{"formula": "InGa3P2Sb2", "sg": "P3m1", "xc": "r2SCAN", "lowest optical phonon at the zone centre (negative if imaginary) [cm⁻¹]": 39.96}
{"formula": "Lu₃AlC", "sg": "No. 221", "case": "on the lattice of Y3AlC", "xc": "r2SCAN", "lowest optical phonon at the zone centre (negative if imaginary) [cm⁻¹]": 81.73}
{"formula": "Rh₅Sn", "sg": "No. 65", "xc": "PBEsol", "lowest optical phonon at the zone centre (negative if imaginary) [cm⁻¹]": 119.5}
{"formula": "CaPbTe₂", "sg": "No. 123", "xc": "r2SCAN", "lowest optical phonon at the zone centre (negative if imaginary) [cm⁻¹]": 31.68, "mean lattice thermal conductivity at 300 K [W/(m K)]": 2.150, "lattice thermal conductivity across the c axis at 300 K [W/(m K)]": 2.054, "lattice thermal conductivity along the c axis at 300 K [W/(m K)]": 2.340, "mean lattice thermal conductivity at 300 K with a single isotope of each element [W/(m K)]": 2.171}